Calculated properties

compound, case, theory, r(Ge–Si_leaving) [Å], magnitude of the unstable-mode frequency [1/cm], interatomic distance r(Ge-O) for the developing bond [Å], angle of the bond being formed to the leaving-group bond [deg]
"second transition state in the aqueous oxidation of the Ge-Si bond of Ge(OH)-Si at a corner of a ten-atom cage cut from silicon and capped with H, as on a (111) face, with Si elsewhere (a cluster model of SiGe) by HO2⁻", "3 further explicit waters, etchant at 1 mol/L, multistep oxidation; at this point: Ge-O forms, Ge-Si breaks and O-O breaks", B3LYP-D4/C-PCM, 2.850, 255, 2.562, 37